Computed values

Compound, Symmetry, Theory, Formation energy [eV per atom]
LiMg3IrPtGa2, No. 156, r2SCAN+rVV10, -0.56
NaAl7ON7H, C2/m, r2SCAN, -1.58
NiRh3, No. 139, r2SCAN, 0.02
MoGa3Al, No. 166, r2SCAN, -0.15